Computed values

rev-vdW-DF2 run on the reaction Si3H8* → SiH3SiHSiH3* + H* on Si-terminated IrSi(011) (axes b < a < c) precovered with 7.6 Si per nm², 1.57 nm² cell finished: transition-state Si–H bond length for the bond being broken = 1.65 Å, transition-state imaginary-mode wavenumber with immobile slab atoms, sign dropped = 84 cm⁻¹, transition-state net Bader charge of the adsorbate = -0.22 e, ZPE difference between transition state and initial state = -0.05 eV
rev-vdW-DF2 run on SiH3CH3* → SiH2CH3* + H* step on Co/Si-terminated CoSi(100) carrying 1.3 preadsorbed N,N'-diisopropylacetamidinate (iPr-amd) ligands per nm², 1.56 nm² cell, iPr-amd: N,N'-diisopropylacetamidinate finished: transition-state Si–H bond length for the bond being broken = 2.47 Å, transition-state imaginary-mode wavenumber with immobile slab atoms, sign dropped = 455 cm⁻¹, transition-state net Bader charge of the adsorbate = -0.27 e, ZPE difference between transition state and initial state = -0.06 eV
rev-vdW-DF2 run on SiH3CH3* scission to SiH2CH3* + H* on Si-terminated CoSi2 (111) precovered by 4.0 C5H5 (Cp) nm⁻², 1.49 nm² cell (remark: the layer has a lower arrangement that the search missed; the barrier may be too high, as the path starts above the reactants' lowest state; the saddle is mainly another motion than the bond's breaking) finished: transition-state Si–H bond length for the bond being broken = 1.58 Å, transition-state imaginary-mode wavenumber with immobile slab atoms, sign dropped = 12 cm⁻¹, transition-state net Bader charge of the adsorbate = 0.04 e, ZPE difference between transition state and initial state = -0.02 eV
rev-vdW-DF2 run on the reaction SiHF3* → SiF3* + H* on Si-terminated ZrSi2(021) (axes c < a < b) finished: transition-state Si–H bond length for the bond being broken = 1.90 Å, transition-state imaginary-mode wavenumber with immobile slab atoms, sign dropped = 178 cm⁻¹, transition-state net Bader charge of the adsorbate = -0.69 e, ZPE difference between transition state and initial state = -0.11 eV